First-principles data

Formula & Space group & System & Theory & Remark & Result \\
\hline
antifluorite dimagnesium carbide & - & (110) slab, film thickness 11.5 Å & HSE & - & ionisation energy 4.30 eV \\
Ge5Si2 & Cm & neutral Si vacancy (site 2 of 4), 42-atom cell, Ge-rich & HSE & doubtful: it includes the strain energy of another functional's geometry & defect formation enthalpy ΔHf 3.43 eV \\
VW4CN4 & P3m1 & neutral N on the C site (N_C), 40-atom host supercell, chemical potentials taken from the elemental phases & r²SCAN & - & defect formation enthalpy ΔHf 0.15 eV \\
NbTi2SiC4 & P3m1 & (11-20) slab, film thickness 4.9 Å & HSE & doubtful: it includes the strain energy of another functional's geometry & surface energy σ 1.99 J/m² \\
TiCu2 & Fd-3m & Ta substituting for Ti, 1 in 8 & r2SCAN-L & doubtful & cell spin magnetic moment 13.84 μ_B \\
CsCl-type PdAl & - & Cu dopant on an Al site (Cu_Al), 1 of 16 replaced & r²SCAN & - & cell parameter a 3.047 angstrom; average nearest-neighbor distance at the 8-coordinate dopant site 2.683 angstrom; per-atom volume change ΔV/V0 -0.471 % \\
TiTa5C3 (titanium tantalum carbide) & R3 & Mo dopant on a Ta site (Mo_Ta) (site 2 of 3), 1 of 20 replaced & HSE & - & ΔE_sub 0.83 eV \\
ZrTiW2Si8 & C222 & neutral Si vacancy (next to 5 Si, 2 Ti, 2 W and 1 Zr), 24-atom cell, from the pure elements & WC & doubtful: it includes the strain energy of another functional's geometry & defect formation enthalpy ΔHf 1.90 eV \\
Mg4HfZrTi2O12 & R3 & - & r²SCAN & - & cell volume per atom 10.8 Å³ per atom \\
In5Al2Sb7 (indium aluminum antimonide) & Cm & Sn dopant on an In site (Sn_In) (site 1 of 5), 1 of 15 replaced & GGA-PBEsol & doubtful & ΔE_sub 0.56 eV \\
LiIn5S4Se4 & P-42m & - & PET-OMAD-S (machine-learned potential) & - & ΔHf -0.62 eV per atom \\
TiRu3Al2 intermetallic & P4/mmm & (101) slab, film thickness 11.4 Å & r2SCAN+D3(BJ) & doubtful: it includes the strain energy of another functional's geometry & surface energy σ 3.17 J/m² \\
CsZn4As3 & P4/mmm & neutral As vacancy (8-fold site), 32-atom cell & HSE & - & theoretical HOMO-LUMO gap 0.000 eV \\
TiPt3 intermetallic & I4/mmm & (100) slab, film thickness 9.7 Å & LDA & - & density of electronic states g(E) within roughly 0.2 eV on either side of the Fermi level 0.845 states/eV per atom \\
Ta5Se8 (tantalum selenide) & C2/m & S dopant on a Se site (S_Se) (site 1 of 3), 1 of 16 replaced & HSE & - & density of electronic states g(E) within roughly 0.4 eV on either side of the Fermi level 0.359 states/eV per atom \\
Ta3Ru4Ga intermetallic & C2/m & - & HSE & - & theoretical electronic band gap 0.00 eV \\